First-principles data

When an O vacancy near the interface of HfO2/SiO2 on Si(001) (model 2) (0.5 Å into the Si from interface 1, the upper (001) face of Si against SiO2, total charge 0, reaction: Si-Si + H2O → Si-OH + H-Si) is calculated with DFT-HSE06 (remark: one path at one site in one model; not checked against measurements), the EIS − E(site⁰) − E(H2O, gas) is -0.26 eV, the ETS relative to neutral site + H2O(g) is 1.19 eV and the final-state energy, EFS, with the bare neutral site and H2O in the gas phase as the energy zero is -0.44 eV.
When a normal Zr-O bond at the orthorhombic Hf0.5Zr0.5O2(100)/amorphous SiO2 interface (0.6 Å into the orthorhombic Hf0.5Zr0.5O2 from interface 1, total charge 0, reaction: Zr-O + H2O → Zr-OH + H-O) is calculated with DFT-HSE06 (remark: one path at one site in one model; not checked against measurements), the EIS − E(site⁰) − E(H2O, gas) is 0.21 eV and the final-state energy, EFS, with the bare neutral site and H2O in the gas phase as the energy zero is -0.19 eV.
We ran DFT-r2SCAN on a regular Si-O bond near the interface of nitrided SiO2 on the Si(001) surface (0.9 Å into the amorphous SiO2 from interface 1, total charge 0, reaction: among the atoms of Si-O + H2O, a step that breaks O-H and forms Si-O and O-H) (remark: one path at one site in one model; the reactants have a lower arrangement; not checked against measurements) and found that its EIS − E(site⁰) − E(H2O, gas) is -0.14 eV.